formula	symmetry	functional	result
Sr2FeRuO6	C2/m	r2SCAN+U	splitting between the top valence band and the next same-spin band 0.01 eV
YbRhSn	P-62m	r2SCAN	first-neighbor distance r(Rh–Sn) 2.76 Å; first-neighbor distance r(Yb–Rh) 2.99 Å
monoclinic PdSnS3	C2/m	HSE06	calculated Eg 1.97 eV
tetragonal Ra2PuS6	P4_2/nmc	r2SCAN+rVV10	average volume of radium atoms by Bader partitioning 29.5 Å³; average volume of plutonium atoms by Bader partitioning 18.2 Å³; average volume of sulfur atoms by Bader partitioning 27.5 Å³
trigonal MgCd2O3	P-3m1	r2SCAN	heat of formation -1.78 eV per atom
tetragonal Li2IrF6	P4_2/mnm	r2SCAN	magnetisation μ0M 0.12 T
tugtupite (Na4BeAlSi4O12Cl)	-	r2SCAN	energy separation between the two highest valence bands 0.00 eV
hexagonal Zr3Ti2Sn3	P6_3/mcm	r2SCAN	EFG tensor eigenvalue Vzz for Zr -3.57 ×10²¹ V/m²; ηQ(Zr) 0.83; Zr quadrupolar coupling constant CQ (absolute value) 15.2 MHz; highest nuclear quadrupole resonance frequency of zirconium 4.13 MHz; EFG tensor eigenvalue Vzz for Ti -2.57 ×10²¹ V/m²; ηQ(Ti) 0.00